Calculated properties

| formula | symmetry | experimental value | theory | remark | formation enthalpy [eV per atom] |
|---|---|---|---|---|---|
| tetragonal CsNaHgSe2 | I-4m2 | - | PBEsol+D3(BJ) | - | -0.87 |
| MgHg2ZnTe4 | P-4m2 | - | DFT (LDA) | - | -0.36 |
| In2BP3 | Imm2 | - | DFT-PBEsol | - | -0.07 |
| BaSb | P-6m2 | - | SG4 | - | -0.94 |
| orthorhombic ordered WSi0.25Ge1.75 | Imm2 | - | vdW-DF3-opt1 | - | -0.01 |
| CaZn2PI3 | Pm | - | DFT (LDA) | - | -0.99 |
| orthorhombic V3Cu | Cmmm | - | PET-OMat-S (machine-learned potential) | - | 0.02 |
| tetragonal BaLu2Ag3 | P4/mmm | - | DFT (LDA) | doubtful: it includes the strain energy of another functional's geometry | -0.25 |
| triclinic Cu2TlAlOSe3 | P1 | - | DFT (LDA) | - | -0.61 |
| tetragonal digallium tritelluride | I41md | Ga2Te3 (F-43m): formation enthalpy -193 kJ/mol (298 K, calorimetry) | WC | doubtful: it includes the strain energy of another functional's geometry | -0.24 |
| rhombohedral MoAl5 | R-3c | - | DFT (LDA) | - | -0.24 |
| tetragonal Tl3BiTe4 | I4/mmm | - | r2SCAN+SOC | - | -0.21 |
| Ba2SeTe | P4/mmm | - | PET-MAD-S 1.6 (machine-learned potential) | - | -2.26 |
| AlB3N4 | P-4m2 | - | mBEEF | - | -1.15 |
| monoclinic ordered Ti2Mg0.25Cd0.75 | C2/m | - | DFT-r2SCAN | - | -0.08 |
| triclinic HfNbSn2S4Se4 | P-1 | - | rev-vdW-DF2 | doubtful: it includes the strain energy of another functional's geometry | -0.75 |
| beta-CoGa | - | formation enthalpy -71 kJ/mol (B2) | DFT (LDA) | - | -0.40 |
| MgZn3S3Se | P3m1 | - | PET-OMAD-S (machine-learned potential) | - | -0.92 |
| orthorhombic Ag2HgSiTeSe3 | Pmn21 | - | DFT-r2SCAN | - | -0.27 |
| monoclinic ordered Hg0.25Zn0.75Te0.5S0.5 | Cm | - | DFT-HSE06 | - | -0.57 |
| Y3ScC2Se2 | P3m1 | - | rMS-RPBEl | doubtful: it includes the strain energy of another functional's geometry | -1.21 |
| Hf3TaC4 | P4/mmm | - | PET-MAD-S 1.6 (machine-learned potential) | - | -1.04 |
| YTiNi4Ga2 | P-6m2 | - | AM05 | - | -0.54 |
| TiIr | Cmcm | - | DFT-r2SCAN | - | -0.95 |
| orthorhombic AuSi | Pnma | - | TPSS | doubtful: it includes the strain energy of another functional's geometry | 0.18 |
| rhombohedral ordered Zr0.5Ti0.5N | R-3m | - | PET-OMat-S (machine-learned potential) | - | -1.75 |
| orthorhombic TiVSn2O8 | Immm | - | DFT-HSE06 | doubtful: it includes the strain energy of another functional's geometry | -2.30 |
| orthorhombic Hf2TiN | Immm | - | RPA@r2SCAN | doubtful: it includes the strain energy of another functional's geometry | -0.92 |
| trigonal Bi2STeCl2 | P3m1 | - | DFT (LDA) | - | -0.69 |
| orthorhombic TiNiAl4 | Amm2 | - | DFT-HSE06 | doubtful: it includes the strain energy of another functional's geometry | -0.41 |
| monoclinic BaSr2ZnTe4 | P2/m | - | MACE-MPA-0 (machine-learned potential) | - | -1.25 |
| tetragonal KNaCdS2 | I-4m2 | - | DFT-r2SCAN | - | -1.10 |